First-principles data

Within HSE06, barium nickel tetrafluoride in Cmc21 (structure relaxed with r2SCAN+D4) (remark: on the structure from r²SCAN+D4, of the electrons alone, at long wavelengths) is found to have a RI of 1.55 and a birefringence Δn of 0.0399.
Within HSE06, Sr2YbNbO6 in P21/c (remark: of the electrons alone, at long wavelengths) is found to have a RI of 2.01 and a birefringence Δn of 0.00843.
Within r2SCAN0, magnesium gallium sulfide in C2/c (remark: of the electrons alone, at long wavelengths) is found to have a RI of 2.19 and a birefringence Δn of 0.0715.
Within revPBE+D3, Sr2YNbO6 in P21/c (remark: of the electrons alone, at long wavelengths) is found to have a RI of 2.13 and a birefringence Δn of 0.0122.